First-principles data

| Formula | Symmetry | System | Theory | Remark | Result |
|---|---|---|---|---|---|
| Ti₂CSi | #194 | (0001) biaxial strain, ε = +0.5% | SCAN | - | energy relative to the unstrained cell 0.698 meV/atom; mean in-plane stress, positive in tension 1.576 GPa |
| VFeSb | F-43m | +1% uniaxial strain along [001] | DFT-PBEsol | - | energy relative to the unstrained cell 1.171 meV/atom; uniaxial stress, positive in tension 2.434 GPa |
| CaBi | P63/mmc | +1.6% biaxial strain in the (0001) plane | DFT-HSE06 | doubtful | energy relative to the unstrained cell 4.755 meV/atom |
| SrMg2H6 | P-31m | -2.25% biaxial strain in the (11-20) plane, other dimensions held | DFT (LDA) | - | energy relative to the unstrained cell 3.728 meV/atom; mean in-plane stress, positive in tension -2.246 GPa |